* clean Ge(111)-(2×2) with adatoms, reaction Si2H6(g) → Si2H5* + H* (dissociative adsorption; Si2H5 goes to the Ge rest atom and H to the Ge adatom) at an adatom and the nearest rest atom (bare Ge and bare Ge), in-plane supercell area 1.66 nm²: r2SCAN+rVV10 TS distance between the Si and Ge atoms that become bonded 2.66 Å, TS distance between the H and Ge atoms that become bonded 1.93 Å, transition-state interatomic distance of the Si–H bond broken in the reaction 1.74 Å, lower bound on ν_imag at the transition state 271 cm-1
* Cl-covered Si(001)-2×1, reaction SiH4(g) + Cl* → SiH3* + HCl(g) (exchange with a surface group; the two bonds swap partners) at a surface Ge atom next to Si, 2.36 nm² cell: r2SCAN+rVV10 (remark: other bonds change too; the saddle covers only a later part of the step) TS distance between the Si and Ge atoms that become bonded 2.70 Å, TS distance between the H and Cl atoms that become bonded 1.90 Å, transition-state interatomic distance of the Si–H bond broken in the reaction 1.68 Å, transition-state interatomic distance of the Ge–Cl bond broken in the reaction 3.31 Å, lower bound on ν_imag at the transition state 452 cm-1